First-principles data

| crystal | symmetry | case | theory | remark | result |
|---|---|---|---|---|---|
| Al3CaFe2 | P4/mmm, No. 123 | sheared by +2.25% between the [110] and [001] axes | PBEsol+DMFT | - | largest local d moment surviving at long times in the paramagnet 1.154 Bohr magnetons; maximum instantaneous local moment of a d shell 1.982 Bohr magnetons; m*/m_band 2.499 |
| Al5Ni | P-3m1, No. 164 | - | PBEsol+DMFT | - | largest local d moment surviving at long times in the paramagnet 0.037 Bohr magnetons; maximum instantaneous local moment of a d shell 0.959 Bohr magnetons; m*/m_band 1.065 |
| MnPd5 | P-62m | +4.5% shear strain between [1-100] and [11-20] | PBEsol+DMFT | not the ground state | largest local d moment surviving at long times in the paramagnet 4.139 Bohr magnetons; maximum instantaneous local moment of a d shell 4.212 Bohr magnetons |
| GeLaNi | P4/nmm, No. 129 | - | PBEsol+DMFT | - | largest local d moment surviving at long times in the paramagnet 0.110 Bohr magnetons; maximum instantaneous local moment of a d shell 1.017 Bohr magnetons; m*/m_band 1.238 |
| rock-salt columbium carbide | Fm-3m, No. 225 | - | PBEsol+DMFT | - | largest local d moment surviving at long times in the paramagnet 0.079 Bohr magnetons; maximum instantaneous local moment of a d shell 1.654 Bohr magnetons; m*/m_band 1.058 |
| PbSbTi2Zr2 | I4mm, No. 107 | - | PBEsol+DMFT | - | largest local d moment surviving at long times in the paramagnet 0.396 Bohr magnetons; maximum instantaneous local moment of a d shell 1.697 Bohr magnetons; m*/m_band 1.333 |
| V2CGe | P63/mmc | - | PBEsol+DMFT | - | largest local d moment surviving at long times in the paramagnet 0.155 Bohr magnetons; maximum instantaneous local moment of a d shell 1.789 Bohr magnetons; m*/m_band 1.193 |
| Pt2RhSc | P4/mmm, No. 123 | under uniaxial strain of -2% in the [100] direction | PBEsol+DMFT | - | largest local d moment surviving at long times in the paramagnet 0.116 Bohr magnetons; maximum instantaneous local moment of a d shell 1.215 Bohr magnetons; m*/m_band 1.075 |
| AlGaNi2 | Fm-3m, No. 225 | - | PBEsol+DMFT | - | largest local d moment surviving at long times in the paramagnet 0.043 Bohr magnetons; maximum instantaneous local moment of a d shell 0.941 Bohr magnetons; m*/m_band 1.174 |
| W2Ti3C5 | P-6m2 | - | PBEsol+DMFT | - | largest local d moment surviving at long times in the paramagnet 0.153 Bohr magnetons; maximum instantaneous local moment of a d shell 1.516 Bohr magnetons; m*/m_band 1.085 |
| CrB-type nickel monoboride | - | sheared by +4.5% between the [010] and [100] axes | PBEsol+DMFT | - | largest local d moment surviving at long times in the paramagnet 0.032 Bohr magnetons; maximum instantaneous local moment of a d shell 1.054 Bohr magnetons; m*/m_band 1.167 |
| Ti2Nb3CN4 | P-6m2 | - | PBEsol+DMFT | - | largest local d moment surviving at long times in the paramagnet 0.185 Bohr magnetons; maximum instantaneous local moment of a d shell 1.570 Bohr magnetons; m*/m_band 1.191 |
| MoTa4W | Cmmm, No. 65 | - | PBEsol+DMFT | - | largest local d moment surviving at long times in the paramagnet 0.044 Bohr magnetons; maximum instantaneous local moment of a d shell 1.725 Bohr magnetons; m*/m_band 1.013 |
| Si2Ta3Ti | Fmm2, No. 42 | ε_biax = +1.5% in the (001) plane, all other strains zero | PBEsol+DMFT | - | largest local d moment surviving at long times in the paramagnet 0.124 Bohr magnetons; maximum instantaneous local moment of a d shell 1.609 Bohr magnetons; m*/m_band 1.046 |
| Mg5VO6 | C2/m | - | PBEsol+DMFT | - | largest local d moment surviving at long times in the paramagnet 2.922 Bohr magnetons; maximum instantaneous local moment of a d shell 2.993 Bohr magnetons |
| CHfInNb | P-3m1, No. 164 | - | PBEsol+DMFT | - | largest local d moment surviving at long times in the paramagnet 0.069 Bohr magnetons; maximum instantaneous local moment of a d shell 1.703 Bohr magnetons; m*/m_band 1.051 |
| 3R-molybdenum(IV) selenide | - | - | PBEsol+DMFT | - | largest local d moment surviving at long times in the paramagnet 0.036 Bohr magnetons; maximum instantaneous local moment of a d shell 1.756 Bohr magnetons |
| In3Mg2Rh | R-3m, No. 166 | - | PBEsol+DMFT | - | largest local d moment surviving at long times in the paramagnet 0.041 Bohr magnetons; maximum instantaneous local moment of a d shell 1.077 Bohr magnetons; m*/m_band 1.038 |
| HfMoInN | P-3m1 | - | PBEsol+DMFT | - | largest local d moment surviving at long times in the paramagnet 0.175 Bohr magnetons; maximum instantaneous local moment of a d shell 1.770 Bohr magnetons; m*/m_band 1.095 |
| LaRuSn | P4/nmm | - | PBEsol+DMFT | - | largest local d moment surviving at long times in the paramagnet 0.096 Bohr magnetons; maximum instantaneous local moment of a d shell 1.488 Bohr magnetons; m*/m_band 1.074 |
| CrSe4Te2W2 | P3m1, No. 156 | - | PBEsol+DMFT | not the ground state | largest local d moment surviving at long times in the paramagnet 0.207 Bohr magnetons; maximum instantaneous local moment of a d shell 2.125 Bohr magnetons |
| CCoCuY2 | P4/mmm, No. 123 | - | PBEsol+DMFT | - | largest local d moment surviving at long times in the paramagnet 0.125 Bohr magnetons; maximum instantaneous local moment of a d shell 1.475 Bohr magnetons; m*/m_band 1.157 |
| CoGe2 | Fm-3m | - | PBEsol+DMFT | - | largest local d moment surviving at long times in the paramagnet 0.088 Bohr magnetons; maximum instantaneous local moment of a d shell 1.332 Bohr magnetons; m*/m_band 1.184 |
| AuInNi | F-43m, No. 216 | same cell size and shape as AuAgIn | PBEsol+DMFT | - | largest local d moment surviving at long times in the paramagnet 0.593 Bohr magnetons; maximum instantaneous local moment of a d shell 1.021 Bohr magnetons; m*/m_band 2.892 |